DFT results

Na at an Hf site in a-Hf₄₁Si₁₁N₄₈ (mean over sites) was studied in r2SCAN (remark: a learned potential made the glass), where its Bader charge on the Na atom equals 0.83 e, its Bader atomic volume of Na equals 7.5 Å³, its local moment on the Na atom equals 0 μ_B and its nearest-neighbor distance of Na equals 2.29 Å.